amorphous InGaZnO4 of low density (4.75 g/cm³), In atom (bonded to 4 O; 3.24 Å from the defect) at interstitial H (charge -1; as H on metal; nearest metals Zn at 1.6 Å, In at 2.1 Å, Zn at 2.1 Å, Ga at 3.0 Å and In at 3.2 Å) | HSE06 on r2SCAN geometries (remark: such values missed their lab check, which had only other elements; a learned potential made the glass; usually not the lowest form at this charge) | indium-115 quadrupolar coupling C_Q: -348 MHz